Computed values

Crystal  Space group  Case  Method  Remark  Result
bond scission of adsorbed C2H4 that gives CH2CH* and H* on iridium (100)  -  -  RPBE//rev-vdW-DF2  not checked against measurements  ΔE_rxn (species adsorbed separately) -0.20 eV
the reaction AlFI* → AlF* + I* on Al-terminated Ni2Al3(10-11)  -  -  optB88-vdW//rev-vdW-DF2  this method puts whole depositions too far uphill  ΔE_rxn (species adsorbed separately) -0.49 eV
SiH3Cl* dissociation to SiH2Cl* and H* on the Ni/Si-terminated NiSi(111) surface at a preadsorbed PF3 coverage of 2.6 nm⁻²  -  1.16 nm² cell  r2SCAN+rVV10//rev-vdW-DF2  the same calculation in rev-vdW-DF2 missed its lab check on clean surfaces' barriers; the clean surface's value is doubtful  ΔE_TS relative to the clean surface (gas-phase reference for both) 0.29 eV
C  Fd-3m  B on C's site next to a vacancy of C, net spin 2 μB at charge -1 and 1 μB at charge -2  r2SCAN  the pair isn't bound at some charges; such barriers missed their lab check, and real ones can be far lower  Marcus barrier height for electron trapping at the defect with charge -1 0.29 eV